First-principles data

Task: estimate the ωB97X-D3(BJ) result for gaseous CdF⁻ (singlet, anion of: cadmium monofluoride).
Answer: d(Cd–F) 2.197 Å

Task: estimate the ωB97X-D3(BJ) result for gaseous CdF⁺ (singlet, cation of: cadmium monofluoride).
Answer: d(Cd–F) 1.907 Å